Simulation summary

Within Boltzmann equation in PET-MAD, on a structure that the potential relaxed and DFT didn't, BaNb<sub>4</sub>O<sub>10</sub> (P1) (temperature: 300) (remark: without scattering by electrons) is found to have a MLIP-BTE ⟨κ<sub>lat</sub>⟩ at 300 K of 4.74 W m⁻¹ K⁻¹, a lattice thermal conductivity (LTC) along the highest-LTC direction, MLFF-based BTE, 300 K of 9.00 W m⁻¹ K⁻¹, a min. principal κ<sub>L</sub> (300 K, BTE, MLIP) of 2.09 W m⁻¹ K⁻¹, a ratio of κ<sub>L</sub> along the most conductive direction to that along the least conductive at 300 K (Boltzmann transport, ML interatomic potential) of 4.31, an average isotopically pure lattice thermal conductivity at 300 K (BTE, machine-learning potential) of 4.75 W m⁻¹ K⁻¹ and a lattice thermal conductivity along the a axis at 300 K from the Boltzmann transport equation with a machine learning interatomic potential of 5.90 W m⁻¹ K⁻¹.
CdZn2Se3 (Cc) was studied in DD-RSH-CAM with spin-orbit coupling, where its calculated band gap equals 2.46 eV.
MnP-type ZrTe was studied in the Boltzmann equation for a metal (on r2SCAN's electron-phonon coupling, with PBEsol's spin-orbit correction), where its electron λ<sub>mfp</sub> (300 K, r2SCAN, any SOC correction applied) equals 5.6 nm, its resistivity due to phonon scattering at 300 K, calculated with the r2SCAN functional and any correction for spin-orbit interaction equals 85.60 μΩ-cm, its line resistivity at 8 nm linewidth and 300 K (square cross-section, r2SCAN with any spin-orbit coupling correction) equals 105.6 μΩ-cm, its Drude relaxation time at 300 K equals 15.0 fs, its maximum-to-minimum directional resistivity ratio from r2SCAN with any spin-orbit coupling correction equals 1.57 and its ρ<sub>ph</sub>(300 K) along the best-conducting direction (r2SCAN, SOC-corrected where applicable) equals 73.90 μΩ-cm.
Ta<sub>5</sub>B<sub>6</sub> (Cmmm) was studied in r2SCAN, from the optical spectrum, where its intraband plasma frequency equals 5.29 eV.
chalcopyrite AgAlS<sub>2</sub> was studied in r2SCAN+rVV10, where its r2SCAN phonon thermal conductivity in the a direction at 300 K from Boltzmann transport theory equals 1.17 W m⁻¹ K⁻¹, its κ<sub>ph</sub>(300 K) parallel to b from the Peierls–Boltzmann equation at the r²SCAN level equals 1.17 W m⁻¹ K⁻¹, its lattice thermal conductivity along the c axis at 300 K (BTE, r2SCAN) equals 1.00 W m⁻¹ K⁻¹, its phonon MFP at 50% of cumulative κ<sub>L</sub> at 300 K from the Boltzmann transport equation with r2SCAN equals 5.1 nm, its direction-averaged phonon thermal conductivity of the isotopically pure crystal at 300 K from the Boltzmann transport equation with r2SCAN equals 1.12 W m⁻¹ K⁻¹ and its four-phonon contribution to the total scattering rate of heat-carrying phonons at 300 K (BTE, r2SCAN) equals 32.3 %.
Within hybrid DFT (HSE06), CaSiO<sub>3</sub> (P2<sub>1</sub>/c) is found to have a calculated E<sub>g</sub> (direct) of 6.75 eV.
Ba3(PO4)2 (R-3m) was studied in r2SCAN+rVV10, where its maximum M<sub>2</sub> (longitudinal acoustic mode) equals 1.23 10⁻¹⁵ s³/kg, its maximum Brillouin figure of merit n⁷p²/(ρv) equals 44.1 10⁻⁹ m² s/kg, its mean refractive index change per unit pressure equals 4.60 10⁻³ per GPa and its maximum stress-optic coefficient equals 2.23 per TPa.
CuNi2B (112) (C2/m) (spin-restricted) was studied in DFT (r2SCAN), where its electron work function equals 5.09 eV.